Compound & Space group & Method & Calculated band gap E$_g$ [eV] \\
\hline
Lu2CuFeO5 & Pmn21 & r2SCAN+U & 1.47 \\
Cu2SnS3 & Cc & DFT-HSE06 & 0.59 \\